CCSD(T)//ωB97X-D3(BJ) predicts that the gas-phase dissociative electron attachment e⁻ + AlMe2(SMe) → AlMe2⁻ + SMe (remark: not checked against measurements) has a thermochemical threshold energy at 0 K of 2.99 eV. RPBE gives V_{Si}-mediated As_{Si} diffusion in MnP-type NiSi (path: the lowest for long-range travel along one line) (remark: not checked against measurements) a migration barrier of 1.39 eV, a migration volume (positive if pressure raises the barrier) of 5.3 Å³, a slope of the migration barrier with tensile biaxial strain in the (001) plane of -70 meV/% and a slope of the migration barrier with tensile strain under uniaxial stress along [100] of -50 meV/%. HISS predicts that substitutional boron on the hafnium site (B_{Hf}) in monoclinic HfO2 [P2_1/c] (spin state with total moment 2 μB for defect charge +1 and 1 μB for defect charge 0) (remark: it has rearranged away from the named sites; the same atoms are lower as another defect; such values missed their lab check) has a vertical emission energy if radiative (electron capture at charge +1) of 4.09 eV. LAK on r2SCAN geometries predicts that an O atom (bonded to 4 Zn; to 5 Zn without the defect; 3.47 Å from the defect) at an O vacancy (charge +2; the missing O was bonded to 1 In, 1 Ga and 1 Zn; nearest metals Ga at 1.8 Å, Zn at 1.8 Å, In at 2.2 Å, Zn at 2.8 Å and Zn at 3.3 Å) in low-density amorphous InGaZnO4 (5.53 g/cm³) (remark: such values missed their lab check; a learned potential made the glass) has a quadrupole coupling C_Q of ¹⁷O of 3.20 MHz. r2SCAN+rVV10 predicts that H/ML-MoS2 at 5.7 H per nm² (surface unit cell of 1.40 nm²) (remark: this coverage is unstable against its neighbours, or a lower structure was missed) has a mean Bader charge before the modification (surface Mo bonded to 1 H of the added atoms) of 1.33 e, a mean Bader charge after the modification (surface Mo bonded to 1 H of the added atoms) of 1.36 e, a mean length of the intact back bonds to S before the modification (surface Mo bonded to 1 H of the added atoms) of 2.403 Å and a mean length of the intact back bonds to S after the modification (surface Mo bonded to 1 H of the added atoms) of 2.435 Å. rev-vdW-DF2 predicts that CH2CCHC adsorbed on the Ru (10-11) facet has a shortest bond from adsorbate C to surface Ru of 2.08 Å, a longest C-C bond length within the adsorbate of 1.46 Å and a C-H bond length within the adsorbate of 1.10 Å. PBE0-D3(BJ) gives the gas-phase reaction Ge(Me-amd)2 + H2O → Ge(OH)(Me-amd) + HMe-amd (Me-amd: N,N'-dimethylacetamidinato) (remark: not checked against measurements) a reaction enthalpy at 298 K of -12.0 kJ/mol and a reaction entropy at 298 K and 1 bar of 28 J/(mol K). r2SCAN gives an O atom (bonded to 3 In; 2.78 Å from the defect) at an O vacancy (charge +2; the missing O was bonded to 4 In; nearest metals In at 2.1 Å, In at 2.3 Å, In at 2.7 Å, In at 2.9 Å and In at 3.2 Å) in amorphous oxide with a metal composition of In:Ga:Zn = 10:1:1 (remark: not checked against measurements; a learned potential made the glass; without the cell's charged background, about 0.2 eV higher per unit of positive charge; with the core hole its sign may differ) an initial-state O 1s binding-energy shift (relative to its element's mean in the defect-free film) of -0.22 eV and an initial-state O 1s binding-energy shift (relative to the same atom without the defect) of 0.01 eV. B3LYP-D4/C-PCM gives the third transition state of the Zr-O cleavage reaction in the aqueous etching of ZrO2 by H3PO4 (modeled with the Zr(OH)3-OZr(OH)3 cluster) (3 further explicit waters, etchant at 1 mol/L, a path on which the metal first binds the new group; at this point: 2 H transfers) a Zr-O distance (bond to the leaving group) of 2.051 Å and a magnitude of the imaginary frequency of 377 cm-1. scalar-relativistic r2SCAN predicts that an isolated pair of neutral Ru and Sb atoms (lowest electronic state found, spin-unrestricted) has a net number of unpaired spins (1.4 Å apart) of 1, a net number of unpaired spins (1.5 Å apart) of 1, a net number of unpaired spins (1.6 Å apart) of 1, a net number of unpaired spins (1.8 Å apart) of 1 and a net number of unpaired spins (2 Å apart) of 1. r2SCAN predicts that a substitutional carbon impurity complexed with oxygen at an interstitial site (C_{Si}–O_{i}) in Si (charge 0, Cs symmetry, local vibrational mode: the 5th highest of 5) has a share of the mode's kinetic energy (on the defect's C) of 0.76, a share of the mode's kinetic energy (on a Si 2.03 Å from the defect's C, the higher in share of 2 such) of 0.06, a share of the mode's kinetic energy (on a Si 2.03 Å from the defect's C, the lower in share of 2 such) of 0.06, a share of the mode's kinetic energy (on a Si 1.61 Å from the defect's O) of 0.04, a share of the mode's kinetic energy (on a Si 1.97 Å from the defect's C) of 0.03 and an angle of the motion from a ⟨110⟩ direction (for the defect's C) of 0 degrees. HSE06 predicts that substitutional phosphorus on the silicon site (P_{Si}) in low quartz (O2Si) (charge 0, spin 1/2, about C2 symmetry, nucleus: Si with 4 O at 1.61 to 1.62 Å, 3.02 Å from the atom with the most spin, mean of 2 alike) (remark: this charge is never the stable one) has a net spin on the atom (in its Voronoi cell) of 0.004 electrons and a net d spin on the atom (in its PAW sphere) of 0.002 electrons. optB88-vdW//rev-vdW-DF2 gives O2/IrAl(110) with mixed Al/Ir termination (remark: the same calculation in rev-vdW-DF2 missed its lab check; some starts fell apart, so it may be short-lived) an adsorption energy (negative if bound) of -1.38 eV and a formation energy (against H2O(g) and H2(g)) of 3.39 eV. r2SCAN+rVV10 on rev-vdW-DF2 geometries predicts that an ordered monolayer of the phosphonic acid C12H27O3P (R-PO(OH)2 → RPO3H* + ½ H2, R = dodecyl) on bare Co(0001) (3.81 molecules per nm², 1 per cell) (remark: not checked against measurements) has a reaction energy per molecule (from the uncoated surface and the gas, negative if favourable) of -2.82 eV and a work function of the uncoated surface of 5.12 eV. r2SCAN predicts that three-coordinated Si defect (2 × N, 1 × O neighbors) near the interface of Si(001) with Si4O5N2 (1.9 Å into the amorphous Si4O5N2 from interface 1, total charge 0, reaction: Si-H + H2O → Si-OH + H2) (remark: one path at one site in one model; not checked against measurements) has a forward barrier of 1.83 eV, a reverse barrier of 2.43 eV and a reaction energy (final less initial state) of -0.60 eV. r2SCAN+rVV10 predicts that Sn-doped polar orthorhombic ZrO2 (Pca2₁) with Sn on 18.8% of cation sites (at zero stress, single quasirandom Zr26Sn6O64 supercell without domain walls, tensor axes: 1 long axis, 3 along P (P = 0 in fluorite)) (remark: not checked against measurements) has a piezoelectric constant e33 of -2.83 C/m², a piezoelectric constant e31 of -3.97 C/m², a piezoelectric constant e32 of -2.60 C/m², a piezoelectric constant e15 of -0.57 C/m² and a piezoelectric constant e24 of 0.38 C/m². HSE06 predicts that V_N near the Al2O3/GaN(0001) interface (d = 4.1 Å from interface 1 into GaN, (0001) Ga-face of GaN abutting Al2O3, NN: 4 Ga) (remark: one site in one model; shallow levels aren't counted) has a stable charge with the Fermi level at the VBM of GaN of 3 e and a stable charge with the Fermi level at the CBM of GaN of -1 e. r2SCAN + Landauer transport predicts that the Σ65 (810)[001] symmetric tilt grain boundary in fcc Rh (remark: this method missed its lab check) has a specific resistance of 0.231 fΩ m², a mean electron reflection probability of 35.5 % and a Landauer conductance per area of 1.532 ×10¹⁵ S/m². r2SCAN+rVV10 gives a shorted FeCAP made of (001)-oriented Pca21 Hf0.5Zr0.5O2 and W(110) electrodes (8 cation planes thick, ordered alloy, bcc W strained to fit the film, abrupt single-domain model, polarization counted from cubic fluorite, with 1/6 O added for each outermost cation at its top interface, polarized toward the top interface, at the interface that the polarization points toward) (remark: not checked against measurements) an areal density of contacts from the film's O to the electrode's W of 11.4 per nm², a shortest length of contacts from the film's O to the electrode's W of 2.02 Å, a mean length of contacts from the film's O to the electrode's W of 2.11 Å, an areal density of contacts from the film's Zr to the electrode's W of 13.9 per nm², a shortest length of contacts from the film's Zr to the electrode's W of 2.82 Å and a mean length of contacts from the film's Zr to the electrode's W of 3.22 Å. rev-vdW-DF2 gives H atom transfer from adsorbed MoO(OH) to the Si-terminated Mo3Si(110) surface, leaving MoO2* a O-H distance in the transition state (breaking bond) of 1.37 Å, a magnitude of the transition state's imaginary frequency (rigid slab) of 1462 cm-1, a net Bader charge on the adsorbate in the transition state of -1.65 e and a zero-point correction to the forward barrier of -0.20 eV. r2SCAN gives an O atom (bonded to 1 In and 3 Zn; 3.71 Å from the defect) at an O vacancy (charge 0; the missing O was bonded to 2 In and 2 Zn; nearest metals In at 2.0 Å, In at 2.2 Å, Zn at 2.6 Å, Zn at 3.1 Å and In at 3.7 Å) in amorphous In-Ga-Zn oxide (In:Ga:Zn = 2:1:2) (remark: not checked against measurements; a learned potential made the glass; it may ionize in a larger cell; with the core hole its sign may differ) an initial-state O 1s binding-energy shift (relative to its element's mean in the defect-free film) of 0.14 eV and an initial-state O 1s binding-energy shift (relative to the same atom without the defect) of 0.32 eV. RPBE//rev-vdW-DF2 predicts that the orthorhombic SiTi(110) surface [Pnma] (outer planes as cut: Si/Ti/Ti/Si at depths of 0.0/0.4/0.9/1.3 Å, axes: 6.5 × 3.6 × 5.0 Å) (remark: not checked against measurements) has a work function of 4.19 eV. ωB97M-V//ωB97X-D3(BJ) gives gaseous P(CF3)3 (name: tris(trifluoromethyl)phosphine) (remark: not checked against measurements) an adiabatic ionization energy of 10.74 eV, an adiabatic electron affinity of 0.65 eV and an anion vertical detachment energy of 2.84 eV. LC-ωPBE-D3(BJ)/SMD//B3LYP-D4 with no outer waters gives the aqueous conversion of [CoCl(OH)(H2O)4]⁺ (octahedral, singlet) to [CoCl(OH)(H2O)4]⁺ (octahedral, quintet) (remark: not checked against measurements; a closed shell was kept, though an open one is lower; a species may have a lower form) a standard Gibbs energy change at 25 °C of 5.1 kJ/mol. PW6B95-D3(BJ)//ωB97X-D3(BJ) gives the gas-phase protolysis Ir(MeCp)(chd) + N2H4 → Ir(NH2NH)(chd) + MeCpH (MeCpH: 1-methylcyclopentadiene, chd: 1,3-cyclohexadiene) (remark: the same calculation in ωB97M-V missed its lab check on transition metals' reaction enthalpies) a reaction enthalpy at 298 K of 156.7 kJ/mol. r2SCAN + a Boltzmann size-effect model predicts that 6R-CaSi2 (single-crystalline, (11-20) top surface, I ∥ [1-100], specularity parameter p = 0 at all surfaces) (remark: not checked against measurements; its bulk resistivity comes from a calculation that missed its lab check) has a thin-film resistivity at 295 K (5 nm thick) of 61.8 μΩ cm, a thin-film resistivity at 295 K (10 nm thick) of 45.6 μΩ cm and a thin-film resistivity at 295 K (20 nm thick) of 36.4 μΩ cm. LAK + Boltzmann transport with a constant relaxation time predicts that AuBe5-type Cu5Zr (geometry optimized at the r²SCAN level) (remark: the same calculation in r2SCAN missed its lab check on Hall coefficients for a constant mean free path; the mean Hall coefficient's sign depends on the scattering that is assumed) has an ordinary weak-field Hall coefficient at 295 K (negative if electron-like) of -0.660 ×10⁻¹⁰ m³/C. HSE06 gives V_N near the SiO2/GaN(1-100) interface (distance from interface 2 into GaN = 4.4 Å, 4 bonds to Ga) (remark: one site in one model) a net spin moment (charge state +1) of 0.00 μB and a shortest distance across the vacancy, Ga-Ga (charge state +1) of 3.14 Å. transition-state theory on optB88-vdW//r2SCAN+rVV10 predicts that the reaction [C4H9S]* + Mo(NMe2)4 → NMe2* + [C4H9S]Mo(NMe2)3 (Mo(NMe2)4 = tetrakis(dimethylamido)molybdenum) at a full inhibitor layer of butanethiol (bound by BuSH → C4H9S* + ½ H2; 5.9 per nm²), less one molecule per cell, on clean (110) surface of molybdenum (1.54 nm² supercell, gas pressure 10 Pa) (remark: not checked against measurements; from a constrained structure, not a true saddle; its electronic state is in doubt; with estimated vibrations) has a log10 of the rate constant of the reaction from the adsorbed state in s⁻¹ (250 °C) of -55.6. rev-vdW-DF2 predicts that delta-Pd2Al3 [P-3m1] (remark: not checked against measurements; counts from a falsely ferromagnetic state of an element) has a harmonic free energy of formation at 200 °C of -0.760 eV/atom, a harmonic free energy of formation at 300 °C of -0.758 eV/atom and a harmonic free energy of formation at 400 °C of -0.755 eV/atom. CCSD(T)//ωB97X-D3(BJ) predicts that the electron-impact fragmentation of ZrBr3 gas into the cation ZrBr2⁺ and the atomic anion Br⁻ (remark: not checked against measurements) has a thermochemical threshold energy at 0 K of 8.49 eV. r2SCAN predicts that Be/Sn co-substituted wurtzite GaN with cation-site fractions of 4.17% Be and 4.17% Sn (fully relaxed Ga44Be2Sn2N48 supercell, one special quasi-random structure) (remark: not checked against measurements) has a lattice constant a of 3.183 Å and a lattice constant c of 5.182 Å.